Simulation summary

tetragonal LaIr2Sn2 (P4/nmm) | HSE06, intrinsic part, bands filled at 300 K | spin Hall conductivity in HSE06: 226 ħ/e S/cm | spin Hall conductivity in HSE06 with the spin along its own flow: 103 ħ/e S/cm
trigonal Bi4Te (P-3m1) | HSE06, intrinsic part, bands filled at 300 K | spin Hall conductivity in HSE06: 893 ħ/e S/cm | spin Hall conductivity in HSE06 with the spin along its own flow: 110 ħ/e S/cm
rhombohedral NaLiPbSnBi6 (R3m) | HSE06, intrinsic part, bands filled at 300 K | spin Hall conductivity in HSE06: 709 ħ/e S/cm | spin Hall conductivity in HSE06 with the spin along its own flow: 82 ħ/e S/cm
trigonal Bi6PoTe2 (P-3m1) | HSE06, intrinsic part, bands filled at 300 K | spin Hall conductivity in HSE06: 695 ħ/e S/cm | spin Hall conductivity in HSE06 with the spin along its own flow: 219 ħ/e S/cm
Ba4Pt9Au3 (R-3m) | HSE06, intrinsic part, bands filled at 300 K | spin Hall conductivity in HSE06: 624 ħ/e S/cm | spin Hall conductivity in HSE06 with the spin along its own flow: 890 ħ/e S/cm
trigonal MgIr2Sn2 (P-3m1) | HSE06, intrinsic part, bands filled at 300 K | spin Hall conductivity in HSE06: 448 ħ/e S/cm | spin Hall conductivity in HSE06 with the spin along its own flow: 62 ħ/e S/cm
tetragonal PbTe2 (I4/mcm) | HSE06, intrinsic part, bands filled at 300 K | spin Hall conductivity in HSE06: 2 ħ/e S/cm | spin Hall conductivity in HSE06 with the spin along its own flow: 54 ħ/e S/cm
rhombohedral PdPt3In4 (R3) | HSE06, intrinsic part, bands filled at 300 K | spin Hall conductivity in HSE06: 204 ħ/e S/cm | spin Hall conductivity in HSE06 with the spin along its own flow: 179 ħ/e S/cm
rhombohedral AgBi5Te2 (R3m) | HSE06, intrinsic part, bands filled at 300 K | spin Hall conductivity in HSE06: 439 ħ/e S/cm | spin Hall conductivity in HSE06 with the spin along its own flow: 123 ħ/e S/cm
Bi2Sb2Te3 (R-3m) | HSE06, intrinsic part, bands filled at 300 K | spin Hall conductivity in HSE06: 227 ħ/e S/cm | spin Hall conductivity in HSE06 with the spin along its own flow: 152 ħ/e S/cm